First-principles data

a free-standing (112) film of 8 cation layers cut from tetragonal (P42/nmc) Hf0.5Zr0.5O2, indexed on a 3.6 × 3.6 × 5.2 Å cell, Hf and Zr in alternate planes, with 2 H2O taken up on each face per 37 Å² cell
functional: r2SCAN+rVV10
remark: not checked against measurements; it may have no barrier to the lower form; only metastable
E − E_min (E_min: lowest energy found for this film): 83 meV per cation